crystal  symmetry  system  theory  remark  result
Cr2Pt4NiPd  I4/mmm  -  PBEsol+DMFT  -  largest lasting moment of a d shell in the paramagnet 3.530 μB; largest instantaneous moment of a d shell 3.772 μB
Ti₂Pt₂GeSi  No. 115  (001) in-plane biaxial strain of -2.4%  PBEsol  -  volume 17 Å³ per atom
InAl₆N₇  No. 160  uniaxial strain ∥ [0001]: +1%  r²SCAN  -  static dielectric constant 9
Al₄P₂AsSb  No. 38  (001) in-plane biaxial strain of -1.5%  r²SCAN  -  calculated band gap 0.5 eV
NbPd6Ga  P4/mmm  on the lattice of NbNi6Ga  PBEsol  -  resistivity at 300 K 12 μΩ cm
Cu₂Si  No. 225  in the unit cell of Cu₂Ge  r²SCAN  -  mean distance to the nearest neighbour 2.434 Å; mean distance from the Si site to its 8 nearest neighbours 2.434 Å
LuCuO₂  No. 194  -  PBEsol  without LO-TO splitting  highest zone-center phonon frequency 738 cm⁻¹
VFe₂ScN  No. 123  -  PET-OMat-S (machine-learned potential)  -  elastic Debye temperature 442.5 K
Ba₂ZnO₃  No. 15  -  r²SCAN  -  formation energy -2.5 eV per atom
Ca₆SnSe₂S₆  No. 225  -  PBEsol  without LO-TO splitting  highest zone-center phonon frequency 295 cm⁻¹
NiPt3Al8  Pm-3m  -  HSE06  -  lowest optical phonon at the zone centre (negative if imaginary) 107.6 cm⁻¹
MgHgSn₂As₃P  No. 1  +2.25% equibiaxial strain in (001), other strain components zero  HSE06  -  calculated band gap 0.4 eV